[HSEsol] CdAs2 (space group I4122), +1.6% biaxial strain in the (100) plane, other dimensions held: calculated smallest direct gap = 1.364 eV
[PBEsol] Mn3Pt4Ni (space group Cmmm), +2.4% uniaxial strain along [100]: lattice constant a = 7.538 Å, lattice constant b = 7.638 Å, lattice constant c = 3.810 Å, density = 15.20 g/cm³, mean distance to the nearest neighbour = 2.674 Å, shortest distance from Mn to its first shell of neighbours = 2.668 Å
[LDA] beta-brass (CuZn) (space group Pm-3m), biaxially strained by -1.5% in the (111) plane (remark: without LO-TO splitting): highest zone-center phonon frequency = 257 cm⁻¹
[PBEsol] BeMg5SSe5 (space group R3): density = 3.244 g/cm³, mean distance to the nearest neighbour = 2.376 Å, lattice constant a = 7.085 Å, lattice constant c = 19.69 Å, mean distance from the Be site to its 4 nearest neighbours = 2.261 Å
[r2SCAN-L] LiScPdNi (space group F-43m): density of states within about 0.2 eV of the Fermi level = 0.518 states/eV per atom, mean Fermi velocity = 4.747 10⁵ m/s
[LDA] GeHfO3 (space group P4mm): volume = 13 Å³ per atom
[mTASK] Cr2FeO8Sr (space group P-3m1): density of states within about 0.4 eV of the Fermi level = 0.263 states/eV per atom, spin polarisation near the Fermi level = -99.97 %, largest spin moment on one atom = 4.133 μB
[MACE-MPA-0 (machine-learned potential)] TiCr2Ag9 (space group P4/mmm): formation energy = 0.3 eV per atom
[r2SCAN] CrPt7 (space group I4/mmm), uniaxial strain ∥ [001]: -1.5%: mean transverse strain = 0.577 %
[HSE06] ordered NiIr2Ga0.5Al0.5 (space group P4/mmm) (remark: doubtful): formation energy = -0.5 eV per atom
[PET-MAD-S 1.6 (machine-learned potential)] Na2GeSSe2 (space group Cmc21) (remark: without LO-TO splitting): highest zone-center phonon frequency = 360 cm⁻¹
[PBEsol] As2GeS2Te2 (space group Imm2): calculated band gap = 0.0 eV
[PBEsol] Ge3SeTi5 (space group P63/mcm): density of states within about 0.4 eV of the Fermi level = 0.582 states/eV per atom
[SCAN+rVV10] Hg2Zn5Te7 (space group I-4m2): calculated band gap = 0.5 eV
[HSE06] Ti2Ir3Ru3 (space group P-3m1) (remark: without LO-TO splitting): highest zone-center phonon frequency = 289 cm⁻¹
[SevenNet-l3i5+D3(BJ) (machine-learned potential)] Ba3Mg2Cu2Bi4 (space group P-3m1), +1% biaxial strain in the (0001) plane: energy relative to the unstrained cell = 1.443 meV/atom, mean in-plane stress, positive in tension = 0.727 GPa
[r2SCAN] ordered PbZnS1.75Se0.25 (space group P3m1): volume = 27 Å³ per atom
[OFR2] Hf2PtSi2 (space group Immm): volume = 16 Å³ per atom
[HSE06] NaSrHfNbO6 (space group P42/mmc): formation energy = -3.1 eV per atom
[r2SCAN] B2GaGeHf4 (space group P-6m2): volume = 17 Å³ per atom
[HSEsol] lanthanum orthoarsenate (space group I41/amd), under biaxial strain of -3% in the (001) plane, other dimensions fixed: calculated smallest direct gap = 6.289 eV
[PBEsol] ordered ZnS0.75Se0.25 (space group P3m1): mean electron effective mass = 0.15 electron masses
[r2SCAN] Mo3Ti2 (space group C2/m): volume = 16 Å³ per atom
[r2SCAN] Hf2Ni2P4Pd2Ti (space group Pm), under 8 GPa: density of states within about 0.4 eV of the Fermi level = 0.277 states/eV per atom
[PBEsol] La3Lu2O9Y (space group P3m1), biaxially strained by -1% in the (10-10) plane (remark: doubtful): hole mass (harmonic mean over directions) = 3.352 m_e
[EAM (force field)] Zr3Co2Cu (space group Cmmm): bulk modulus = 127 GPa
[LDA] CaPb3 (space group Pm-3m): bulk modulus = 49 GPa
[PBEsol] Ca6SiGe5 (space group C2): density of states within about 0.4 eV of the Fermi level = 0.439 states/eV per atom
[HSE06] Cu3PtRuTa (space group Cm), Cm site ordering, fraction of unlike pairs = 33%: calculated band gap = 0.0 eV
[rev-vdW-DF2] ZrPt3Se5Te3 (space group P3m1): density of states within about 0.4 eV of the Fermi level = 0.347 states/eV per atom
[r2SCAN] BaCuLa2S5 (space group I4/mcm): density = 4.955 g/cm³, mean distance to the nearest neighbour = 2.594 Å, lattice constant a = 7.942 Å, lattice constant c = 13.58 Å, mean distance from the Cu site to its 4 nearest neighbours = 2.260 Å
[rev-vdW-DF2] CsF5Pb2 (space group I4/mmm): lattice constant a = 4.751 Å, lattice constant c = 13.86 Å, density = 6.818 g/cm³, mean distance to the nearest neighbour = 2.462 Å